Calculated properties

Calculations on the fluorine–hydrogen complex (F_O–H_i) in zircon-type ZrSiO4 (charge -1, spin 1/2, about C1 symmetry, nucleus: O with 1 Si at 1.61 Å and 2 Zr at 2.20 to 2.23 Å, 2.23 Å from the atom with the most spin) with r²SCAN on HSE06 geometries (remark: in a test radical the isotropic part was over 25% off the all-electron value) yield an isotropic hyperfine parameter a for ¹⁷O of -0.08 MHz and an anisotropic ¹⁷O hyperfine coupling constant b (A∥ = a + 2b) of -1.20 MHz.
Calculations on the aluminum–tantalum complex (Al_Hf–Ta_Hf) in HfO2 [Pca21, No. 29] (charge +1, spin 1/2, about C1 symmetry, nucleus: O with 1 Al at 1.96 Å and 2 Hf at 2.04 to 2.17 Å, 2.4 Å from the atom with the most spin) with DD-PBE0 on HSE06 geometries (remark: the electron may be partly the host's own) yield an isotropic hyperfine parameter a for ¹⁷O of -28.7 MHz, an anisotropic ¹⁷O hyperfine coupling constant b (A∥ = a + 2b) of -27.1 MHz, an eQV_zz/h at the ¹⁷O nucleus of -1.88 MHz and a spin density integrated over the atom's Voronoi cell of 0.161 electrons.